Calculated properties

C13H12ClNO2 (P-1)
functional: r2SCAN+rVV10
zz component of the N electric-field-gradient tensor in its principal axis system: -9.11 ×10²¹ V/m²
EFG asymmetry parameter η at the N site: 0.12
absolute value of the nuclear quadrupole coupling constant of nitrogen: 4.50 MHz
frequency of the uppermost N NQR line: 3.52 MHz
zz component of the Cl electric-field-gradient tensor in its principal axis system: 34.1 ×10²¹ V/m²
EFG asymmetry parameter η at the Cl site: 0.18

zinc manganese telluride (Zn4MnTe5) (I-4, tetragonal)
functional: r2SCAN+rVV10
zz component of the Zn electric-field-gradient tensor in its principal axis system: -0.28 ×10²¹ V/m²
EFG asymmetry parameter η at the Zn site: 0.62
absolute value of the nuclear quadrupole coupling constant of zinc: 0.831 MHz
frequency of the uppermost Zn NQR line: 0.234 MHz
zz component of the Mn electric-field-gradient tensor in its principal axis system: -0.127 ×10²¹ V/m²
EFG asymmetry parameter η at the Mn site: 0.00

Tl2HgAuCl6 (C2/m)
functional: r2SCAN+rVV10
zz component of the Tl electric-field-gradient tensor in its principal axis system: -3.07 ×10²¹ V/m²
EFG asymmetry parameter η at the Tl site: 0.57

CaLaMnRuO6 (Pc, monoclinic)
functional: r2SCAN+U
zz component of the Ca electric-field-gradient tensor in its principal axis system: -2.18 ×10²¹ V/m²
EFG asymmetry parameter η at the Ca site: 0.16
absolute value of the nuclear quadrupole coupling constant of calcium: 2.15 MHz
frequency of the uppermost Ca NQR line: 0.460 MHz
zz component of the La electric-field-gradient tensor in its principal axis system: -11.1 ×10²¹ V/m²
EFG asymmetry parameter η at the La site: 0.35

FePt7Cu4 (C2/m)
functional: DFT-r2SCAN
zz component of the Fe electric-field-gradient tensor in its principal axis system: -3.35 ×10²¹ V/m²
EFG asymmetry parameter η at the Fe site: 0.22

nickel germanide (Ni5Ge) (Cmme, orthorhombic)
functional: DFT-r2SCAN
zz component of the Ge electric-field-gradient tensor in its principal axis system: 1.13 ×10²¹ V/m²
EFG asymmetry parameter η at the Ge site: 0.44
absolute value of the nuclear quadrupole coupling constant of germanium: 5.38 MHz
frequency of the uppermost Ge NQR line: 0.882 MHz

calcium zinc silicide (Ca3Zn3Si) (C2/m, monoclinic)
functional: DFT-r2SCAN
zz component of the Si electric-field-gradient tensor in its principal axis system: -1.08 ×10²¹ V/m²
EFG asymmetry parameter η at the Si site: 0.41

Co5Ni6Pd intermetallic (Cmmm, orthorhombic)
functional: DFT-r2SCAN
zz component of the Pd electric-field-gradient tensor in its principal axis system: 0.71 ×10²¹ V/m²
EFG asymmetry parameter η at the Pd site: 0.20
absolute value of the nuclear quadrupole coupling constant of palladium: 11.3 MHz
frequency of the uppermost Pd NQR line: 3.38 MHz